First-principles data

Task: estimate the r²SCAN+rVV10 result for C7H8BBrO3 [P-1].
Answer: quadrupole coupling size (Br) 541 MHz and highest NQR line (Br) 271 MHz

Q: What does r²SCAN+rVV10 give for Na2MgZnBi2 [Ibam]?
A: The hole mass (along a) is 0.22 m_e, the hole mass (along c) is 0.22 m_e and the hole mass (along b) is 1.2 m_e.